rhombohedral InBPAs in R3m | PBE | E_f: 0.1 eV/atom
trigonal HfTi₂CN₂ in P3̄m1 | PBEsol | E_f: -1.6 eV/atom
monoclinic LaScHf₂O₇ in C2/c, C2 ordered phase, 33% dissimilar pairs | revPBE (remark: doubtful: it includes the strain energy of another functional's geometry) | E_f: -3.2 eV/atom
Ga2AlAs3 in Cm | MACE-MPA-0 (machine-learned potential) | E_f: -0.4 eV/atom
tetragonal ordered MgS₀.₆Te₀.₄ in I4̄m2 | r2SCAN (remark: doubtful: it includes the strain energy of another functional's geometry) | E_f: -1.4 eV/atom
cubic HfO2 in Fm-3m | PBEsol (remark: doubtful: it includes the strain energy of another functional's geometry) | E_f: -3.6 eV/atom; vs experiment: HfO2 (monoclinic, P21/c): formation enthalpy = -3.9547 eV/atom (298 K)
CdBe2Ge2 in P4/nmm | r2SCAN+D3(BJ) (remark: doubtful: it includes the strain energy of another functional's geometry) | E_f: 0.3 eV/atom
monoclinic PbSi₃C₂Ge₂ in Pm | r2SCAN | E_f: 0.4 eV/atom
tetragonal ordered Ge₀.₅Si₂.₅N₄ in I4̄ | PET-MAD-S 1.6 (machine-learned potential) | E_f: -1.0 eV/atom
tetragonal Sn₂InTaO₆ in P4/mmm | r2SCAN+rVV10 | E_f: -1.9 eV/atom
Na4P3Br3 in Imm2 | PBE | E_f: -0.8 eV/atom
HfNb2CN2 in P3m1 | PET-OMAD-S (machine-learned potential) | E_f: -1.2 eV/atom